DFT results

| Formula | Space group | experimental value | Method | Remark | ΔEf [eV atom⁻¹] |
|---|---|---|---|---|---|
| trigonal C₃Si₂Sn₇ | P3m1 | - | GGA-PBEsol | - | 0.5 |
| tetragonal GST124 | I4̄m2 | GeSb2Te4 (phase not stated): formation enthalpy -92 kJ/mol | GGA-PBEsol | - | 0.0 |
| hexagonal Lu₃O | P6₃22 | - | optPBE-vdW | - | -1.5 |
| Fr3RbAg4 | Pmmm | - | HSE | - | 0.2 |
| tetragonal Al₂BaO₆Zr | P4/mmm | - | r²SCAN | - | -3.2 |
| tetragonal AgCu₂Se₄Zr | I4̄2m | - | SevenNet-l3i5 (machine-learned potential) | - | -0.5 |
| orthorhombic Al₂GaIr₂PdZr₃ | Amm2 | - | LDA | doubtful: it includes the strain energy of another functional's geometry | -0.9 |
| orthorhombic Hf₃KO₂ | Immm | - | SevenNet-0 (machine-learned potential) | doubtful: it relaxed to a cell whose proportions differ from the given one's by over 8% | -1.3 |
| tetragonal FeLuSi | P4/nmm | - | PET-OMat-S (machine-learned potential) | - | -0.6 |
| orthorhombic CuNiPdSn | Pmmm | - | GGA-PBEsol | - | -0.3 |
| tetragonal Ge₂NbNi₂ | I4/mmm | - | GGA-PBEsol | - | -0.3 |
| orthorhombic BrH₃Pb | Cmc2₁ | - | LDA | - | 0.0 |
| Fe14AlPb | Cmmm | - | GAM | doubtful: it includes the strain energy of another functional's geometry | 0.2 |
| MgSc5Mn3Ni3 | Imm2 | - | HSE | doubtful: it includes the strain energy of another functional's geometry | -0.2 |
| rhombohedral Co₂NiPt₂ | R3m | - | AM05 | doubtful: it includes the strain energy of another functional's geometry | 0.1 |
| tetragonal lithium thioantimonate | I4/mmm | - | SevenNet-l3i5 (machine-learned potential) | - | -0.8 |
| MoIrRu3Ni3 | P-4m2 | - | r²SCAN | - | 0.1 |
| tetragonal Br₅ClCs₂Hf | I4mm | - | r²SCAN | - | -2.1 |
| Ti3WSe3Te5 | P3m1 | - | rev-vdW-DF2 | - | -0.6 |
| monoclinic P₄PdSn₃ | Pc | - | BEEF-vdW | doubtful: it includes the strain energy of another functional's geometry | 0.0 |
| AgAlTe2 | Amm2 | - | HSE | doubtful: it includes the strain energy of another functional's geometry | -0.4 |
| monoclinic Cd₂PbSe₃ | P2₁/m | - | r²SCAN | doubtful: it includes the strain energy of another functional's geometry | -0.6 |
| rhombohedral As₄BiLa₅ | R3̄m | - | HSE | doubtful: it includes the strain energy of another functional's geometry | -1.7 |
| monoclinic BaO₆Sr₂Zn₃ | C2 | - | r2SCAN+rVV10 | - | -2.3 |
| orthorhombic Ge₂Se₃Sn₂Te | Amm2 | - | rVV10 | - | -0.3 |
| orthorhombic Ca₂Ga₄Sr | Immm | - | SevenNet-0 (machine-learned potential) | - | -0.5 |
| trigonal S₄Sn₃Te₂ | P3̄m1 | - | r2SCAN+rVV10 | - | -0.4 |
| orthorhombic Li₃Nb₂Pt | Pmm2 | - | PET-OMat-S (machine-learned potential) | doubtful: it relaxed to a cell whose proportions differ from the given one's by over 8% | 0.1 |
| tetragonal AgAlGeS₄ | I4̄ | - | PET-OMAD-S+D3(BJ) (machine-learned potential) | - | -0.6 |
| monoclinic Al₇As₆GaP₂ | Pm | - | PET-OMAD-S (machine-learned potential) | - | -0.4 |
| In3S4 | Cmmm | - | GGA-PBEsol | - | -0.6 |
| MoPt2-type Ni₂V | - | - | RPA@PBEsol | doubtful: it includes the strain energy of another functional's geometry | -0.2 |